cobalt disilicide [Fm3̄m], fluorite type, negative pressure of −2 GPa, shear on (001) toward [110], other stresses free to relax, stress and strain taken from the dilated cell / r²SCAN (remark: the structure may change to another form before the highest stress; past the first instability in r2SCAN) / normal strain ε_n across the shear plane at γ = 31.5%: -0.1 % / normal strain ε_n across the shear plane at γ = 35%: 0.7 % / normal strain ε_n across the shear plane at γ = 38.5%: 1.9 % / normal strain ε_n across the shear plane at γ = 40.2%: 3.0 % / normal strain ε_n across the shear plane at γ = 42%: 19.2 %